Simulation summary

zinc-blende GaAs (space group F-43m), vacancy of As next to interstitial H, charge -1, spin 1/2, about C1 symmetry
functional: HSE06
remark: this charge is never the stable one
N↑ − N↓ summed over all As atoms: 0.35 electrons
N↑ − N↓ summed over all Ga atoms: 0.58 electrons
N↑ − N↓ summed over all H atoms: 0.07 electrons